Computed values

CsLi₂ICl₂ [No. 11]; r2SCAN+rVV10; electron density of states mass: 0.41 m_e; effective density of conduction states at 300 K: 6.6e+18 per cm³; distance to the next conduction band: 0.35 eV; hole mass: 3.5 m_e; hole density of states mass: 3.7 m_e; effective density of valence states at 300 K: 1.8e+20 per cm³
Cs₂MnAlS₄ [No. 70]; r2SCAN+rVV10; nearest neighbours (Al–S): 2.25 Å; nearest neighbours (Mn–S): 2.29 Å; nearest neighbours (Cs–S): 3.61 Å